rutile TiO2 (P42/mnm), Ir on Ti's site by DD-RSH-CAM => distance from the Ir atom to its nearest neighbour, O (charge +3) 1.88 Å, displacement of the Ir atom from the lattice site (charge +3) 0.08 Å, distance from the Ir atom to its nearest neighbour, O (charge +2) 1.88 Å, displacement of the Ir atom from the lattice site (charge +2) 0.00 Å, distance from the Ir atom to its nearest neighbour, O (charge +1) 1.91 Å, displacement of the Ir atom from the lattice site (charge +1) 0.01 Å